TaWS2Se2 (space group P-6m2) | DFT-LDA (remark: doubtful: it includes the strain energy of another functional's geometry) | formation energy from the elements: -0.92 eV/atom
O6 Sn1 Sr1 Ti2 (space group P4/mmm) | revPBE (remark: doubtful: it includes the strain energy of another functional's geometry) | formation energy from the elements: -2.57 eV/atom
Ge1 Ni2 Si1 Yb1 (space group I4mm) | DFT (PBE) | formation energy from the elements: -0.67 eV/atom
C2 Ga2 Mg1 (space group P-6m2) | r2SCAN meta-GGA | formation energy from the elements: 0.70 eV/atom
C1 Ge1 Si2 (space group Cm) | DFT (PBEsol) | formation energy from the elements: 0.29 eV/atom
Fe3 In1 (space group Pm-3m) | DFT (PBEsol) | formation energy from the elements: 0.14 eV/atom
Au2 Br3 (space group R-3c) | DFT (PBE) | formation energy from the elements: -0.05 eV/atom
In7P6As (space group R3m) | DFT-LDA | formation energy from the elements: -0.21 eV/atom